Computed values

VNi5P (P4/mmm) by LDA → N(E) within ~0.4 eV of EF 1.017 states/eV per atom, degree of spin polarisation around EF 15.25 %, largest single-site spin moment (m_max) 0.461 μ_B
Hf6NbC7 (R-3m), neutral Hf vacancy (site 1 of 3), 42-atom cell, from the pure elements by PBEsol → defect formation enthalpy ΔHf 8.5 eV
LaAuAs, (11-20) film, about 9 Å thick (on the ordered crystal's own axes) by PBEsol → vacuum work function 4.1 eV
Mn4GaC2As (P-6m2), (11-20) surface, 7.3 Å film by PBEsol → vacuum work function 4.5 eV
monoclinic As2 Rb3 (No. 15), potassium replacing rubidium (10-fold site), substituted fraction x = 1/18 by HSEsol → N(E) within ~0.4 eV of EF 0.720 states/eV per atom
(110) tetragonal Au2 Mo1 Ni1 surface (No. 99), 7.8 Å thick film by r2SCAN+rVV10 → vacuum work function 4.8 eV
(100) tetragonal Ag8 Al1 surface (No. 139), 17.1 Å thick film by HSE06 → vacuum work function 4.0 eV
tetragonal Cu1 In1 Te2 (No. 122), manganese replacing indium, doped with 25% manganese by LDA+U+SOC (remark: doubtful: the moment doesn't fit the electron count, so bands are partly filled on this k-mesh) → total magnetic moment per cell 4.388 μ_B, largest single-site spin moment (m_max) 4.422 μ_B, magnitude of the largest atomic orbital magnetic moment 0.019 μ_B